First-principles data

crystal	space group	functional	formation energy [eV per atom]
PtCdPb₂O₆	Cmmm, No. 65	DFT-r2SCAN	-1.0